Computed values

PBE run on Fe₄Se₃S, 2D form (remark: doubtful: the cell and its end members may not have kept one structure) finished: energy of mixing from FeS and FeSe as such sheets = -3.855 meV/atom